r2SCAN+rVV10 run on Na3CaIn3Cl8 (space group R-3m, No. 166) finished: computed VBM–CBM gap = 2.57 eV
HSE06 run on FrY(SeO4)2 (space group P-3, No. 147) finished: computed VBM–CBM gap = 6.20 eV